DFT results

formula, space group, case, method, result
Ta2WVC4, Cmmm, -, MACE-MPA-0 (machine-learned potential), lowest ω_opt(Γ) (< 0 if imaginary) -48.95 cm-1
RbRaF6, Pm-3, -, GGA-PBEsol, lowest ω_opt(Γ) (< 0 if imaginary) 67.35 cm-1
SnGeSi6, Pmm2, "+3% shear, axes [010] and [001]", GFN1-xTB (tight binding), lowest ω_opt(Γ) (< 0 if imaginary) 49.22 cm-1
Hg5S2SeTe2, R3m, -, Stillinger-Weber (force field), lowest ω_opt(Γ) (< 0 if imaginary) 24.66 cm-1
Ca2In2S5, P-3m1, under biaxial strain of +1.6% in the (0001) plane, PET-MAD-S 1.6+D3(BJ) (machine-learned potential), lowest ω_opt(Γ) (< 0 if imaginary) 32.85 cm-1
FeCu2Ga4, I4/mmm, under biaxial strain of -1% in the (100) plane, HSE, lowest ω_opt(Γ) (< 0 if imaginary) 75.71 cm-1
SnGe2Si3N8, R-3m, -, PET-OMat-S+D3(BJ) (machine-learned potential), lowest ω_opt(Γ) (< 0 if imaginary) 175.4 cm-1; average lattice thermal conductivity at 300 K 34.73 W/m·K; phonon thermal conductivity κ_ph in the plane normal to c at 300 K 31.18 W/m·K; c-axis phonon thermal conductivity κ_ph at T = 300 K 41.84 W/m·K; average lattice thermal conductivity of the isotopically pure crystal at 300 K 37.38 W/m·K
Nb2Sn, Cmmm, cell parameters taken from Hf2Sn, HSE, lowest ω_opt(Γ) (< 0 if imaginary) 74.83 cm-1